DFT results

| Compound | Space group | Case | Theory | Remark | Direct multiphonon capture cross-section at 300 K (hole capture at charge +3) [cm²] |
|---|---|---|---|---|---|
| monoclinic HfO<sub>2</sub> | P2<sub>1</sub>/c | carbon in an interstitial position (C<sub>i</sub>), spin state with total moment 0 μB for defect charge +4 and 1 μB for defect charge +3, metastable form of the defect at charge +4 | r2SCAN + one-dimensional multiphonon theory with HSE06 coupling | one charge is never the lowest (negative U); the host also self-traps holes; the repulsion is overstated; such values missed their lab check badly, and real capture can be far faster | 7.8e-22 |